DFT results

We ran TASK on interstitial H near the a-Al₂O₃/a-InGa₃Zn₂O₈ interface (host a-InGa₃Zn₂O₈, depth from interface 1: 0.9 Å, bonded neighbors: 1 O at q = +1, 1 Ga and 1 Zn at q = -1) (remark: one site in one model; shallow levels aren't counted; its depth differs with its charge) and found that its stable charge state at the VBM of amorphous InGa₃Zn₂O₈ is 1 e and its q(E_F = E_CBM), a-InGa₃Zn₂O₈ is -1 e.

When V_O + H near the interface of a-HfO₂ on a-InGa₃Zn₂O₈ (0.7 angstroms inside the InGa₃Zn₂O₈ (amorphous) from interface 2) is calculated with HISS (remark: one site in one model; shallow levels aren't counted; the passivant doesn't stay bonded at the defect; a nearby site is lower; a lower state of another sort isn't counted; includes a wider rearrangement of the stack; its depth differs with its charge), the stable charge state at the VBM of amorphous InGa₃Zn₂O₈ is 3 e and the q(E_F = E_CBM), a-InGa₃Zn₂O₈ is 1 e.